{"compound": "reconstructed amorphous Si₃N₄ with NH₂ and NH, plus 5.2 HF per nm²", "system": "recoil ejection of SiF(NH2)2 from the surface, entire SiF(NH₂)₂ fragment knocked perpendicularly away from the surface, initially held by 1 Si–N bond with its Si atom 1.87 Å lower than the highest atom, lateral cell area 1.16 nm², 0 K", "method": "r²SCAN molecular dynamics", "remark": "not checked against measurements; a learned potential made the glass", "est. post-escape outward K.E. of SiF(NH₂)₂ (recoil energy 11.61 eV) [eV]": 0.73, "est. post-escape outward K.E. of SiF(NH₂)₂ (recoil energy 12.52 eV) [eV]": 2.06}